Simulation summary

formula; case; theory; remark; oxygen-17 quadrupolar coupling C_Q [MHz]
a-Ga-Zn-O (cation ratio Ga:Zn = 1:1); "O atom (bonded to 1 Ga and 2 Zn; 3.54 Å from the defect) at interstitial H (charge -1; as a hydroxyl; nearest metals Ga at 2.4 Å, Ga at 2.6 Å, Zn at 2.7 Å, Ga at 2.8 Å and Ga at 2.8 Å)"; LAK on r2SCAN geometries; "such values missed their lab check; a learned potential made the glass; metals trap two of the electrons"; 4.71